Computed values

compound	space group	system	theory	remark	result
bare RuAl(110)	-	Ti atom (in Br3Ti; bonded to 3 Br, and to Ru and 2 Al of the surface) of reacted TiBr4 (split into Br3Ti (on Al and Ru) and Br (on Ru)), coverage 1.00 per nm²	RPBE ΔSCF on r2SCAN+rVV10 geometries	not checked against measurements; other products may be lower; less sure for a transition metal in a compound	work-function-corrected Ti 2p3/2 binding energy shift vs. Ti with 4 bonded Br neighbours in TiBr4 vapour (Φ of the adsorbate-free surface added) -4.65 eV
one H sitting in an O vacancy of amorphous In-Zn oxide having In:Zn = 2:1	-	3 sites averaged, 4 In around the site	HSE06 hybrid DFT	a learned potential made the glass; not checked against measurements	vacancy-filling energy per H relative to H2 gas, with charge 0 empty and +1 filled and the Fermi energy at the conduction-band minimum (negative if favorable) -0.72 eV
InGaZnO4 (amorphous)	-	O atom (neighbours Zn at 2.04 Å (which has 4 O), In at 2.11 Å (4 O), In at 2.16 Å (5 O), In at 2.22 Å (6 O); 3.15 Å from the defect) at an O vacancy (charge +1; the missing O was bonded to 1 In and 2 Ga; nearest metals Ga at 2.2 Å, In at 2.3 Å, Ga at 2.9 Å, In at 2.9 Å and Zn at 3.6 Å)	HSE06 on r2SCAN geometries	a learned potential made the glass; this form is never the stable one in HSE06	s contribution to the local spin moment in the PAW sphere 0.005 electrons; p component of the local spin magnetization in the PAW sphere 0.053 electrons
short-circuited TiC(111)/wz-Al0.67Sc0.33N(0001)/TiC(111) heterostructure with each electrode terminated by its C plane	-	8 cation monolayers, zigzag-chain minority-cation order, rs-TiC epitaxially strained to the film, single-domain state	RPBE on r2SCAN+rVV10 geometries	the same calculation in r2SCAN+rVV10 missed its lab check; the electrode is strained by up to 7.1%; an electrode reconstructed; an interface reacted; a band edge is near the Fermi level in r2SCAN+rVV10, so carriers may spill into the film; includes any change in the interface's bonding	n-type SBH difference between polarization states (away from minus toward the electrode) 1.41 eV
baddeleyite-type hafnium(IV) oxide	-	V_O, at the O site with 3 Hf neighbors (average distance 2.08 Å), spin moment 1 μB in the +1 charge state and 0 μB in the 0 charge state, with the 0 charge state in a metastable structure	HISS	this method missed its lab check	ε(+1/0) − Ev 4.76 eV; Ec − ε(+1/0) 1.82 eV
(OH + H)/GaN(10-10) (1 OH per top Ga site, 1 H per top N site)	-	etch step *Ga + *NH + HCl(g) + H2O(g) → *Ga-Cl + *NH-H + H2O(g) (HCl splitting its H-Cl bond over Ga and NH, with H2O as the proton's relay), cell area 0.99 nm²	transition-state theory on r2SCAN+rVV10	not checked against measurements; the products lie above the transition state	log10 of the rate constant in s⁻¹ for reaction from the adsorbed state at 25 °C -15.8; log10 of the rate constant in s⁻¹ for reaction from the adsorbed state at 250 °C -4.4; log10 of the rate constant in s⁻¹ for reaction from the adsorbed state at 600 °C 1.6
Rh (elemental rhodium)	No. 225	self-supporting film (orientation (110), thickness 0.94 nm), 7-atomic-layer-thick film	PBEsol on rescaled r2SCAN geometries	functionals differ widely on its moments	max. site magnetic moment 0.00 μ_B
Mo2Lu2C3	No. 12	r2SCAN-optimized geometry with lattice parameters b < c < a	r2SCAN + Boltzmann transport with a constant mean free path	not checked against measurements	three-axis average of the transverse orbital MR at a field-mean free path product of 100 T nm 2.0 %; three-axis average of the transverse orbital MR at a field-mean free path product of 1000 T nm 65 %; ordinary (orbital) longitudinal magnetoresistance averaged over three axes at a field–mean-free-path product of 100 T nm 0.93 %; ordinary (orbital) longitudinal magnetoresistance averaged over three axes at a field–mean-free-path product of 1000 T nm 27 %
ZrO2:Ca (Pca2₁, 3.12% cation-site substitution, 1.56% of O sites vacant for charge balance)	-	(001) film, equibiaxial strain -3%, one SQS realization, cell contents Zr31CaO63	r2SCAN+rVV10	not checked against measurements	cell length a 5.115 Å; unit-cell parameter b 4.913 Å; lattice constant c 5.211 Å
amorphous SiO2 structure of typical density obtained via bond-switching moves	-	reaction Si-O + NH3 → Si-NH2 + H-O of one molecule with one Si-O bond, post-reaction structure for one scissile bond (1.63 Å, chosen for a low TS), attacked Si center bound to 4 O, leaving-group O to 2 Si at 131° to the scissile bond	r2SCAN+rVV10	the glass is a bond-switching model	Si···O separation of the attacked centre and the leaving atom 2.89 Å; internuclear distance r between the attacked silicon and the nitrogen of the attacking molecule 1.68 Å; internuclear distance r from the transferred H to the N of the attacking molecule 3.32 Å; O(leaving)–H(transferred) distance 0.97 Å
InAs (F-43m) at a substitutional Si doping level of 6.6×10²⁰ cm⁻³ (In-site dopant fraction x = 3.7%)	-	regular array of uncharged dopant atoms, r2SCAN+rVV10-optimized cell of the undoped host, spin-orbit effects omitted	TASK on r2SCAN geometries	not checked against measurements	Ω_cell × rms electron–dopant matrix element Mkk′ for k and k′ 0.60 Å⁻¹ apart at 1.21 eV from the band edge 250 eV Å³
the reaction Ir(cod)(Cp)* → Ir(cyclo[CCH2CH2CHCHCH2CH2CH])(Cp)* + H* on Ir(111)	-	cod: 1,5-cyclooctadiene	rev-vdW-DF2	-	C-H bond length in the transition state (breaking bond) 1.35 Å; imaginary frequency of the transition state (magnitude, rigid slab) 222 cm-1; q_ads(TS), net Bader charge 0.15 e; ZPE correction to the forward barrier -0.18 eV
gas-phase ion-pair formation e⁻ + InMe(OMe) → In(OMe)⁺ + CH3⁻ + e⁻	-	-	ωB97M-V//ωB97X-D3(BJ)	not checked against measurements	minimum energy thermochemically required for the reaction at 0 K 8.86 eV
bcc Mo Σ5 (210)[001] symmetrical tilt grain boundary with Cu impurity	-	solute coverage of one atom per 0.89 nm²	DFT (PBEsol)	the same calculation in r2SCAN missed its lab check	E_seg at the most favorable segregation site, relative to a substitutional site in bulk Mo (negative if bound) -0.99 eV
amorphous phase of Si2N2O	-	reaction Si-O + HF → Si-F + H-O of one molecule with one Si-O bond, attack on Si bonded to 3 O and 1 N, cleaving one 1.63 Å bond to O that bridges 2 Si at 120°, site chosen for low TS energy	r2SCAN+rVV10	a learned potential made the glass; the attacked bond doesn't fully break	ZPE correction to the TS energy (relative to the gas-phase molecule and the empty glass) -0.01 eV; ΔE_ZPE for the reaction (starting from the free gas and the empty glass) 0.12 eV
the reaction SiOC(CF3)(CHC(CF3)(O))* → hfac* + Si* on Cu(111)	-	hfac: hexafluoroacetylacetonate	RPBE//rev-vdW-DF2	not checked against measurements	ΔE of reaction with adsorbates at infinite separation -0.01 eV